Calculated properties

RPBE//r2SCAN+rVV10 predicts that H2O adsorbed on a full inhibitor layer of butanal (bound by butanal → C4H7O* + ½ H2; 3.8 per nm²) on clean Ru(0001) surface (1.57 nm² supercell) (remark: r2SCAN+rVV10 missed its lab check on layers' densities and losses; includes a rearrangement of the surface) has a molecular adsorption energy (negative if bound) of 0.45 eV.
DFT-HSE06 predicts that migration of the Fe_Ga–Vac_Ga pair in GaN (path: the lowest for long-range travel within one plane, charge -3) (remark: a rival form or path lies close; not checked against measurements) has a migration volume (positive if pressure raises the barrier) of -3.0 Å³.
HSE06 (partly with r2SCAN force constants) + T-matrix and Boltzmann transport gives the point defect Znᵢ in zinc-blende SiC (q = +2, n_def = 1 × 10²⁰ cm⁻³, no scattering by free carriers) (remark: the same calculation in r2SCAN missed its lab check on dopants that give free carriers; the defect's scattering is probably a little low) a mean phonon-defect scattering rate (2 THz) of 0.57 ns⁻¹, a mean phonon-defect scattering rate (3 THz) of 4.5 ns⁻¹, a mean phonon-defect scattering rate (4 THz) of 31 ns⁻¹, a mean phonon-defect scattering rate (6 THz) of 290 ns⁻¹, a mean phonon-defect scattering rate (8 THz) of 100 ns⁻¹ and a mean phonon-defect scattering rate (12 THz) of 140 ns⁻¹.
DFT-r2SCAN predicts that an O atom (bonded to 1 In, 2 Ga and 1 Zn; 3.28 Å from the defect) at interstitial H (charge -1; as H on metal; nearest metals Zn at 1.6 Å, Ga at 2.0 Å, Zn at 2.2 Å, Zn at 2.8 Å and Ga at 2.9 Å) in a-InGaZnO₄ (cooling rate 3 K/ps) (remark: such values missed their lab check; a learned potential made the glass; usually not the lowest form at this charge) has a quadrupole coupling C_Q of ¹⁷O of -3.62 MHz and a field-gradient asymmetry η of 0.36.